Formula & Symmetry & System & Theory & Remark & Result \\
\hline
Sr-La-Au compound SrLaAu₃ & Cmcm & (010) slab, 14.3 Å slab & r2SCAN & - & surface energy γ 0.74 J/m2 \\
Al₂AsSb & Pm & neutral aluminum vacancy (site 3 of 6), 24-atom simulation cell, with respect to the elemental phases & PBEsol & doubtful & formation energy 2.25 eV \\
Rb2MnHgCl6 & Fm-3m & (100) surface, 7.2 Å film & r2SCAN & not the ground state; doubtful: the run may have ended in a false, metastable or unconverged electronic or spin state & electron affinity χ 5.45 eV \\
Sr-Tl compound SrTl₃ & - & (111)-oriented film, t ≈ 8 Å, outermost Sr atoms replaced with Ba & optB88-vdW & - & electron work function 3.09 eV \\
Ca-Mg-In compound CaMgIn & Pnma & (001) slab, 4.4 Å slab & HSE06 & - & near-Fermi-level density of states (DOS, window half-width ≈ 0.2 eV) 0.908 states/eV per atom \\
NpNi₂Si₂ (neptunium nickel silicide) & I4/mmm & - & MS-B86bl & - & near-Fermi-level density of states (DOS, window half-width ≈ 0.4 eV) 1.620 states/eV per atom; largest on-site spin moment 3.459 Bohr magnetons \\
CoNi3Si8 & Fmmm & neutral Co-on-Si antisite, 24-atom cell & r2SCAN & - & average outward movement of the atoms coordinating the defect site 0.090 angstrom; greatest distance moved by any host atom 0.106 angstrom \\
Ag3Cu3Al & R3m & Pd substituting for Ag (site 3 of 3), 1 in 12 & PBEsol & - & near-Fermi-level density of states (DOS, window half-width ≈ 0.4 eV) 0.289 states/eV per atom \\
CoTeBr & Cm & - & r2SCAN+rVV10 & - & computed largest gap near EF 0.952 eV; computed occupied-unoccupied gap 0.952 eV \\
Y₅P₄S & I4/m & - & r2SCAN & - & near-Fermi-level density of states (DOS, window half-width ≈ 0.2 eV) 0.174 states/eV per atom \\
Cd₃HgSSe₃ & Amm2 & - & SCAN+rVV10 & - & volume per atom 27.6 Å³ per atom \\
Cu₂HgSiSe₂Te₂ & C2 & iodine on the selenium site, 1/8 substitution & r2SCAN & - & computed occupied-unoccupied gap 0.000 eV \\
PtB & I4/mmm & (100) surface, 9.5 Å film & HSE06 & - & electron work function 5.13 eV \\
MgSc₂ZrO (magnesium scandium zirconium oxide) & P4/mmm & neutral zirconium vacancy, 40-atom simulation cell, with respect to the elemental phases & r2SCAN & - & formation energy 1.34 eV \\
ScTe₂ (scandium telluride) & Immm & - & PET-OMAD-S (machine-learned potential) & - & min. optical phonon freq. at Γ (imag. as negative) 67.67 cm-1 \\
Mg3Y2Cu & R-3m & Lu substituting for Y, 1 in 8 & r2SCAN & - & substitution energy E_sub 0.13 eV \\